Calculated properties

PBEsol run on Ti2PtPdGa2 in P-6m2, at 4 GPa finished: lattice constant a = 4.346 Å, lattice constant c = 5.324 Å, density = 10.23 g/cm³, mean distance to the nearest neighbour = 2.557 Å, shortest distance from Ti to its first shell of neighbours = 2.654 Å, longest distance from Ti to its first shell of neighbours = 2.842 Å
PBEsol run on Pd5Al7 in I4mm finished: density of states within about 0.4 eV of the Fermi level = 0.329 states/eV per atom